DFT results

compound & case & functional & remark & isotropic component of the ⁶⁹Ga hyperfine coupling tensor [MHz] & ⁶⁹Ga hyperfine tensor principal component with the smallest absolute value [MHz] & ⁶⁹Ga hyperfine principal value (intermediate in magnitude) [MHz] & ⁶⁹Ga hyperfine tensor eigenvalue of greatest magnitude [MHz] \\
\hline
amorphous oxide with a metal composition of In:Ga:Zn = 1:1:2 & Ga atom (neighbours O at 1.82, 1.82, 1.86 and 1.88 Å; nearest metal Ga at 2.99 Å; 4.59 Å from the defect) at an O vacancy (charge +1; the missing O was bonded to 1 In, 1 Ga and 1 Zn; nearest metals Ga at 1.6 Å, In at 2.0 Å, Zn at 2.4 Å, Zn at 3.2 Å and Zn at 3.3 Å) & HSE06 on r²SCAN geometries & not checked against measurements; a learned potential made the glass; this method's Ga and In couplings were 30 to 70% too small in two measured radicals; the isotropic part lacks core polarization; this form is never the stable one in HSE06 & 24.2 & 22.9 & 23.6 & 26.2 \\
amorphous oxide with a metal composition of In:Ga:Zn = 1:3:2 & Ga atom (neighbours O at 1.82, 1.85, 1.86 and 1.91 Å; nearest metal Zn at 3.13 Å; 4.74 Å from the defect) at an O vacancy holding one H (charge 0; as H on metal; the missing O was bonded to 2 In and 1 Ga; nearest metals In at 1.7 Å, In at 2.0 Å, Ga at 2.2 Å, Zn at 3.4 Å and Zn at 3.5 Å) & DFT-r2SCAN & not checked against measurements; a learned potential made the glass; this method's Ga and In couplings were 30 to 70% too small in two measured radicals; the isotropic part lacks core polarization; this form is never the stable one in HSE06 & 53.3 & 51.5 & 51.7 & 56.6 \\
amorphous Ga-Zn-O with Ga:Zn = 5:1 & Ga atom (neighbours O at 1.80, 1.84, 1.89 and 1.91 Å; nearest metal Ga at 2.88 Å; 3.98 Å from the defect) at interstitial H (charge 0; as H on metal; nearest metals Zn at 1.9 Å, Ga at 1.9 Å, Ga at 2.2 Å, Ga at 2.9 Å and Zn at 2.9 Å) & LAK on r²SCAN geometries & a learned potential made the glass; the isotropic part lacks core polarization; this form is never the stable one in HSE06 & 31.4 & 26.3 & 26.7 & 41.3 \\
amorphous Ga-Zn-O with Ga:Zn = 1:1 & Ga atom (neighbours O at 1.82, 1.83, 1.84 and 1.88 Å; nearest metal Zn at 2.99 Å; 4.72 Å from the defect) at an O vacancy (charge +1; the missing O was bonded to 3 Ga; nearest metals Ga at 1.8 Å, Ga at 2.0 Å, Ga at 2.1 Å, Zn at 3.3 Å and Zn at 3.6 Å) & LAK on r²SCAN geometries & not checked against measurements; a learned potential made the glass; the isotropic part lacks core polarization; this form is never the stable one in HSE06 & 64.8 & 62.0 & 62.2 & 70.2 \\
amorphous Ga-Zn-O with Ga:Zn = 1:2 & Ga atom (neighbours O at 1.89, 1.93 and 2.00 Å; nearest metal Zn at 3.09 Å; 2.67 Å from the defect) with the most spin in its sphere at an O vacancy holding one H (charge 0; as H on metal; the missing O was bonded to 1 Ga and 3 Zn; nearest metals Zn at 1.7 Å, Zn at 1.9 Å, Zn at 2.3 Å, Ga at 2.7 Å and Zn at 3.3 Å) & LAK on r²SCAN geometries & not checked against measurements; a learned potential made the glass; the isotropic part lacks core polarization; this form is never the stable one in HSE06 & 2357 & 2311 & 2313 & 2445 \\
amorphous InGaZnO$_{4}$ & Ga atom (neighbours O at 1.84, 1.85, 1.88 and 1.89 Å; nearest metal Ga at 3.06 Å; 2.32 Å from the defect) at interstitial H (charge 0; as H on metal; nearest metals Zn at 2.0 Å, Ga at 2.3 Å, Ga at 2.5 Å, Zn at 2.6 Å and Zn at 2.7 Å) & HSE06 on r²SCAN geometries & a learned potential made the glass; the structure isn't a minimum in HSE06; this method's Ga and In couplings were 30 to 70% too small in two measured radicals; the isotropic part lacks core polarization; this form is never the stable one in HSE06 & -63.9 & -62.4 & -64.0 & -65.2 \\
amorphous Ga$_{2}$O$_{3}$ & Ga atom (neighbours O at 1.90, 1.93, 1.94, 1.98 and 2.01 Å; nearest metal Ga at 2.81 Å; 5.56 Å from the defect) at interstitial H (charge 0; as a hydroxyl; nearest metals Ga at 2.4 Å, Ga at 2.6 Å, Ga at 2.6 Å, Ga at 3.2 Å and Ga at 3.2 Å) & LAK on r²SCAN geometries & not checked against measurements; a learned potential made the glass; the isotropic part lacks core polarization; this form is never the stable one in HSE06 & 80.3 & 78.2 & 78.5 & 84.3 \\
amorphous In-Ga-Zn oxide (In:Ga:Zn = 3:2:1) & Ga atom (neighbours O at 1.85, 1.86 and 1.90 Å; nearest metal Ga at 3.03 Å; 2.02 Å from the defect) with the most spin in its sphere at an O vacancy holding two H (charge +1; as H2; the missing O was bonded to 2 In, 1 Ga and 1 Zn; nearest metals Ga at 2.0 Å, Zn at 2.6 Å, In at 2.8 Å, In at 3.1 Å and In at 3.6 Å) & LAK on r²SCAN geometries & not checked against measurements; a learned potential made the glass; it may ionize in a larger cell; the isotropic part lacks core polarization; this form is never the stable one in HSE06 & 2805 & 2727 & 2728 & 2960 \\
amorphous In-Ga-Zn oxide (In:Ga:Zn = 1:4:1) & Ga atom (neighbours O at 1.85, 1.88, 1.89 and 1.96 Å; nearest metal Ga at 2.93 Å; 5.03 Å from the defect) at an O vacancy holding two H (charge +1; as H2; the missing O was bonded to 3 Ga; nearest metals Ga at 1.9 Å, Ga at 2.4 Å, Ga at 2.8 Å, Ga at 3.0 Å and Ga at 3.2 Å) & LAK on r²SCAN geometries & not checked against measurements; a learned potential made the glass; the isotropic part lacks core polarization; this form is never the stable one in HSE06 & 52.8 & 51.3 & 51.4 & 55.8 \\
amorphous In-Ga oxide (In:Ga = 1:5) & Ga atom (neighbours O at 1.78, 1.81 and 1.87 Å; nearest metal Ga at 2.80 Å; 1.93 Å from the defect) at an O vacancy (charge +1; the missing O was bonded to 3 Ga; nearest metals Ga at 1.7 Å, Ga at 1.9 Å, Ga at 2.3 Å, In at 3.5 Å and Ga at 3.7 Å) & LAK on r²SCAN geometries & not checked against measurements; a learned potential made the glass; the isotropic part lacks core polarization; this form is never the stable one in HSE06 & 551 & 497 & 504 & 653 \\
amorphous In-Ga-O with In:Ga = 1:1 & Ga atom (neighbours O at 1.86, 1.88 and 1.90 Å; nearest metal Ga at 3.11 Å; 1.95 Å from the defect) with the most spin in its sphere at an O vacancy (charge +1; the missing O was bonded to 3 Ga; nearest metals Ga at 1.8 Å, Ga at 2.0 Å, Ga at 2.5 Å, In at 3.4 Å and Ga at 3.9 Å) & DFT-r2SCAN & not checked against measurements; a learned potential made the glass; it may ionize in a larger cell; this method's Ga and In couplings were 30 to 70% too small in two measured radicals; the isotropic part lacks core polarization; this form is never the stable one in HSE06 & 2970 & 2906 & 2907 & 3097 \\
amorphous Ga-Zn-O with Ga:Zn = 2:1 & Ga atom (neighbours O at 1.91, 1.91, 1.95, 2.00 and 2.08 Å; nearest metal Zn at 2.89 Å; 4.31 Å from the defect) at an O vacancy (charge +1; the missing O was bonded to 2 Ga and 1 Zn; nearest metals Ga at 1.7 Å, Ga at 1.8 Å, Zn at 2.2 Å, Zn at 3.0 Å and Ga at 3.0 Å) & HSE06 on r²SCAN geometries & not checked against measurements; a learned potential made the glass; this method's Ga and In couplings were 30 to 70% too small in two measured radicals; the isotropic part lacks core polarization; this form is never the stable one in HSE06 & 90.0 & 87.0 & 87.0 & 96.0 \\